Compound & Space group & System & Theory & Remark & Result \\
\hline
C & Fd-3m & +1% biaxial strain in the (111) plane, other dimensions held & PET-OMat-S (machine-learned potential) & - & lowest optical-branch frequency at the BZ center (negative for an imaginary mode) 1216 cm⁻¹ \\
TaNb2V2N5 & R3m & - & PET-OMAD-S (machine-learned potential) & - & lowest optical-branch frequency at the BZ center (negative for an imaginary mode) 90.92 cm⁻¹ \\
RhPt & R-3m & +1.6% (0001) biaxial strain & DFT (PBEsol) & - & lowest optical-branch frequency at the BZ center (negative for an imaginary mode) 128.5 cm⁻¹ \\
ordered RbCl0.5Br0.5 & P4/mmm & ε_biax = +3% in the (001) plane, all other strains zero & DFT (PBE) & - & lowest optical-branch frequency at the BZ center (negative for an imaginary mode) 27.78 cm⁻¹; average ε_∞ 2.626; direction-averaged n(0) 1.621; birefringence (n_e − n_o) -0.009 \\
gallium nitride & P-6m2 & - & r²SCAN+rVV10 & - & lowest optical-branch frequency at the BZ center (negative for an imaginary mode) -88.34 cm⁻¹ \\
LaSi2 & I4/mmm & - & DFT (r2SCAN) & - & lowest optical-branch frequency at the BZ center (negative for an imaginary mode) 177.5 cm⁻¹ \\
ordered Sc0.5Al0.5N & P4/mmm & ε = +2% along [100], all other strain components zero & DFT (PBEsol) & doubtful & lowest optical-branch frequency at the BZ center (negative for an imaginary mode) 166.6 cm⁻¹ \\
CdI2-type platinum diselenide & - & - & DFT-LDA & - & lowest optical-branch frequency at the BZ center (negative for an imaginary mode) 165.2 cm⁻¹ \\